DFT results

iPrOH adsorbed on W(110), with half a layer of O in threefold hollows (2×1) (not dissociated, surface concentration 0.88E14 cm-2) was studied in r2SCAN+rVV10, where its shortest bond from adsorbate O to surface W equals 2.21 Å, its largest change in C-O bond length on adsorption equals 0.035 Å and its largest change in O-H bond length on adsorption equals 0.013 Å.